DFT results

CdNa$_2$Se$_2$ (space group Pbcn), ion: Na, by: vacancy, directions: 1
functional: r2SCAN+rVV10 (on a learned potential's structures, which DFT didn't relax again where its forces were small, with any size correction from that potential's own relaxations)
Na migration energy E$_m$ (vacancy mechanism): 0.02 eV

sodium thioantimonate (Na$_3$SbS$_4$) (space group I$\bar{4}$2m), ion: Na, by: vacancy, directions: 1
functional: r2SCAN (on a learned potential's structures, which DFT didn't relax again where its forces were small, with any size correction from that potential's own relaxations)
Na migration energy E$_m$ (vacancy mechanism): 0.10 eV